First-principles data

| formula | case | theory | remark | distance of its centre of mass from the sheet's mid-plane [Å] | lateral distance of its centre of mass from the defect's centre [Å] | acute angle between the molecule's axis and the sheet's normal [degrees] | Bader charge of the molecule [e] | shortest distance from the molecule's N to the sheet's N [Å] | N-N bond length in the molecule [Å] |
|---|---|---|---|---|---|---|---|---|---|
| one N2 molecule on free-standing graphene with an N_4V_2 defect (a divacancy whose 4 rim atoms are N) | activated complex for permeation | r2SCAN+rVV10 | the gas bonds to the opening on its way, and may stay there; the molecule splits and forms again on the way | 0.57 | 0.19 | 56 | -0.12 | 1.43 | 1.360 |